Calculated properties

clean GaAs(110), surface As atom (bonded to 3 Ga, and to Zr of the adsorbate; 0.2 Å below the adsorbate-free surface's top heavy atom) beside intact adsorbed Zr(NMe2)4, at a coverage of 0.74/nm² | r²SCAN ΔSCF on r²SCAN+rVV10 geometries (remark: its lab check passed, but had no case like this; its calibration, in a metal, may not carry over) | core-level As 3d5/2 binding energy (from the vacuum level of the adsorbate-free surface, calibrated to one measured line): 45.30 eV